Task: estimate the GGA-PBEsol result for Nb2Pd3 [Immm] (uniaxial strain ∥ [010]: -1.5%).
Answer: lowest zone-centre optic mode frequency (negative when imaginary) 94.96 cm⁻¹

Task: estimate the vdW-DF-C09 result for MgPbYZn2 [I-4m2].
Answer: lowest zone-centre optic mode frequency (negative when imaginary) 62.58 cm⁻¹

Task: estimate the r²SCAN result for Al2AsGa3Sb4 [R3m] (uniaxial [0001] strain of -2.4%, laterally clamped).
Answer: lowest zone-centre optic mode frequency (negative when imaginary) 35.13 cm⁻¹

Q: What does GGA-PBEsol give for antifluorite Mg2Si (+3% (110) biaxial strain, out-of-plane dimension fixed)?
A: The lowest zone-centre optic mode frequency (negative when imaginary) is 228.8 cm⁻¹.

Q: What does GGA-PBEsol give for CaLu2O4 [Fd-3m]?
A: The lowest zone-centre optic mode frequency (negative when imaginary) is 70.79 cm⁻¹, the average high-frequency dielectric constant is 3.910, the lattice thermal conductivity (κ_xx + κ_yy + κ_zz)/3 at 300 K is 13.57 W/(m·K), the orientation-averaged phonon thermal conductivity at 300 K for isotopically pure material is 13.59 W/(m·K), the zero-frequency electronic refractive index (directional average) is 1.977 and the birefringence n_∥ − n_⊥ relative to the optic axis is 0.000.

Task: estimate the GFN1-xTB (tight binding) result for CSi5 [P-6m2].
Answer: lowest zone-centre optic mode frequency (negative when imaginary) 58.37 cm⁻¹

Task: estimate the HSE result for BaCdPt4 [F-43m].
Answer: lowest zone-centre optic mode frequency (negative when imaginary) 64.59 cm⁻¹

Task: estimate the GGA-PBEsol result for As2GaIn2N [Imm2].
Answer: lowest zone-centre optic mode frequency (negative when imaginary) 45.01 cm⁻¹

Task: estimate the r²SCAN result for BaGeMn [P4/nmm] (-3% (100) biaxial strain, out-of-plane dimension fixed) (remark: doubtful: this method may have relaxed the cell to another structure than the given one).
Answer: lowest zone-centre optic mode frequency (negative when imaginary) 63.07 cm⁻¹

Q: What does PET-OMat-S+D3(BJ) (machine-learned potential) give for LiNbO2 [P63/mmc] (+2% (10-10) biaxial strain, out-of-plane dimension fixed)?
A: The lowest zone-centre optic mode frequency (negative when imaginary) is 54.66 cm⁻¹.

Task: estimate the GGA-PBEsol result for GaPt3Ti2 [P4/mmm].
Answer: lowest zone-centre optic mode frequency (negative when imaginary) 68.36 cm⁻¹

Q: What does SevenNet-0 (machine-learned potential) give for MnVCo6Si4 [C2/m] (remark: doubtful: it relaxed to a cell whose proportions differ from the given one's by over 8%)?
A: The lowest zone-centre optic mode frequency (negative when imaginary) is 39.84 cm⁻¹.

Q: What does r2SCAN+D3(BJ) give for SSe3SnZr [P3m1] (P = 1 GPa)?
A: The lowest zone-centre optic mode frequency (negative when imaginary) is 27.27 cm⁻¹.

Task: estimate the r²SCAN result for YLa2Ga3 [P4/mmm].
Answer: lowest zone-centre optic mode frequency (negative when imaginary) 65.74 cm⁻¹

Q: What does HSE give for GaHfTiZn [I-4m2]?
A: The lowest zone-centre optic mode frequency (negative when imaginary) is 158.1 cm⁻¹.

Task: estimate the r²SCAN result for Ba6S5Te [C2/m] (under +4.5% shear between [001] and [010]).
Answer: lowest zone-centre optic mode frequency (negative when imaginary) 60.09 cm⁻¹, average high-frequency dielectric constant 4.581 and zero-frequency electronic refractive index (directional average) 2.140

Task: estimate the HSE result for AuFRb2 [Cmcm].
Answer: lowest zone-centre optic mode frequency (negative when imaginary) -68.12 cm⁻¹

Q: What does SevenNet-l3i5 (machine-learned potential) give for Ag3Ni2 [R-3m]?
A: The lowest zone-centre optic mode frequency (negative when imaginary) is 46.03 cm⁻¹.

Task: estimate the PBEsol+D3(BJ) result for AlAsSZn [R3m].
Answer: lowest zone-centre optic mode frequency (negative when imaginary) 65.97 cm⁻¹

Task: estimate the vdW-DF result for IrTiZn2 [F-43m].
Answer: lowest zone-centre optic mode frequency (negative when imaginary) 128.2 cm⁻¹

Q: What does GGA-PBEsol give for Ge2MoSn [Pmc21] (constrained to the SnPbGe2 lattice)?
A: The lowest zone-centre optic mode frequency (negative when imaginary) is 26.37 cm⁻¹.

Q: What does r²SCAN give for ZrGaSi2 [I4/mmm]?
A: The lowest zone-centre optic mode frequency (negative when imaginary) is 75.03 cm⁻¹.

Task: estimate the GGA-PBEsol result for Nb3W2 [I4/mmm].
Answer: lowest zone-centre optic mode frequency (negative when imaginary) 86.73 cm⁻¹

Task: estimate the HISS result for MoV5 [P-3m1] (+2.4% isotropic strain within the (0001) plane) (remark: doubtful: it relaxed to a cell whose proportions differ from the given one's by over 8%).
Answer: lowest zone-centre optic mode frequency (negative when imaginary) 155.2 cm⁻¹